PBEsol on r2SCAN+rVV10 geometries predicts that the Ru/o-Hf0.5Zr0.5O2/Ru stack in short circuit ((111)-oriented Pca2_1 film, (0001)-oriented metal) (6 cation planes thick, ordered alloy, hcp Ru strained to fit the film, abrupt single-domain model, polarization counted from cubic fluorite, with Zn in place of all the outermost cations and 1 O removed for each outermost cation at its top interface) (remark: not checked against measurements; such voltages were far off in lab checks, mostly with the wrong sign) has a built-in bias from the top-minus-bottom electron barrier difference at zero electric displacement of 0.85 V.

TASK on r2SCAN+rVV10 geometries gives the Ru/o-HfO2/Ru stack in short circuit ((111)-oriented Pca2_1 film, (0001)-oriented metal) (6 cation planes thick, hcp Ru strained to fit the film, abrupt single-domain model, polarization counted from cubic fluorite, with 1/2 H added for each outermost cation at its top interface) (remark: not checked against measurements; such voltages were far off in lab checks, mostly with the wrong sign) a built-in bias from the top-minus-bottom electron barrier difference at zero electric displacement of 0.05 V.

TASK on r2SCAN+rVV10 geometries gives a shorted capacitor of polar (Pca21) Hf0.5Zr0.5O2 (001) between Ti-ended TiN(111) electrodes (8 cation planes thick, ordered alloy, rock-salt TiN strained to fit the film, abrupt single-domain model, polarization counted from cubic fluorite, with 1 O added for each outermost cation at its top interface) (remark: not checked against measurements; a band edge is near the Fermi level in r2SCAN+rVV10, so carriers may spill into the film; electrons in the film probably pin an interface's barrier; such voltages were far off in lab checks, mostly with the wrong sign) a built-in bias from the top-minus-bottom electron barrier difference at zero electric displacement of 0.38 V.